Calculations on the (110) surface of Pd₅Au₄Bi (space group P4/mmm) (7.1 Å thick) with DFT (PBEsol) yield a calculated band gap of 0.00 eV. Calculations on a (100)-oriented film of KMnF₃ (~9 Å thick, outermost F replaced by Br) with r2SCAN meta-GGA yield an electron affinity of 3.47 eV. With HSE06 hybrid DFT, we obtain for Nb5AlSn2 (space group I4/mcm) a density of states within about 0.4 eV of the Fermi level of 0.489 states/eV per atom. Calculations on B_C in AlNbCN (space group P3m1) (sublattice concentration 1/9) with r2SCAN meta-GGA yield a substitution energy of 0.86 eV. With HSE06 hybrid DFT, we obtain for the (11-20) surface of RbCaCO3F (space group P-6m2) (5.1 Å film) an electron affinity of 1.28 eV. With vdW-DF2, we obtain for TiCuSb (space group I4/mmm) a formation energy of -0.06 eV per atom. With rev-vdW-DF2, we obtain for the (110) surface of ordered Ba₀.₅Sr₀.₅Te (space group P4/mmm) (17.0 Å thick) (remark: doubtful: it includes the strain energy of another functional's geometry) a surface energy of 0.37 J/m². Calculations on Si_Ga in Zr₂Pt₂GaBi (space group I-42d) (sublattice concentration 1/4) with optB88-vdW (remark: doubtful: it includes the strain energy of another functional's geometry) yield a substitution energy of 0.74 eV. Calculations on RbK₃In₄Sb₄H₄ (space group R3m) with HSE06 hybrid DFT yield a density of 4.014 g/cm³, a mean distance to the nearest neighbour of 2.335 Å, a lattice constant a of 9.152 Å, a lattice constant c of 19.73 Å, a mean distance from K to its 3 nearest neighbours of 2.843 Å and a mean distance from Rb to its 3 nearest neighbours of 2.928 Å. Calculations on the (100) surface of ScAsTe (space group P4/nmm) (9.7 Å thick) with r2SCAN+SOC yield a work function of 4.74 eV. With HISS, we obtain for the (110) surface of V4Cr5 (space group I4/mmm) (6.1 Å film) (remark: doubtful: it includes the strain energy of another functional's geometry) a surface energy of 3.43 J/m². With r2SCAN meta-GGA, we obtain for MgNiIn (space group Pnma) a formation energy of -0.19 eV per atom.